Calculated properties

When WReRu (Cmcm, #63) is calculated with r2SCAN, the cell volume per atom is 14.8 Å3/atom.
When BaHfSe₃ (P6₃/mmc, #194) is calculated with r2SCAN+rVV10, the cell volume per atom is 28.0 Å3/atom.
We ran r2SCAN on Mg₂Rh₂B (Cmce, #64) and found that its cell volume per atom is 14.0 Å3/atom.
When LiBiSe₂ (Fd3̄m, #227) is calculated with r2SCAN+rVV10, the cell volume per atom is 23.9 Å3/atom.